Calculations on the initial uptake of MoF6 with no inhibitor on bare Mo(110) versus hydroxylated monoclinic HfO2(-111), with 2.3 terminal OH and 2.3 bridging OH per nm² (precursor at 10 Pa) with transition-state theory on r²SCAN+rVV10 (no better than guessing on published processes) (remark: this method missed its lab check on sticking probabilities; first steps on ideal surfaces, not a film's selectivity; the reference surface relaxed to a lower form; this approach missed its lab check on selectivity; uptake on Mo(110) may be too high; uptake on crystalline HfO2 may be too high) yield a log10 of the uptake rate on Mo(110) over that on crystalline HfO2 (250 °C) of 0.0, a log10 of the uptake rate on Mo(110) over that on crystalline HfO2 (400 °C) of 0.0 and a log10 of the uptake rate on Mo(110) over that on crystalline HfO2 (550 °C) of 0.0.